compound; space group; system; theory; distance of the dopant's acceptor level from the nearer band edge [eV]
TaKSi2O7; P4/mbm, tetragonal; B substituting for Si; derived from HSE06, and from the study of a defect (r2SCAN, against HSE06's band edges, with one trapped carrier's self-interaction removed); 1.49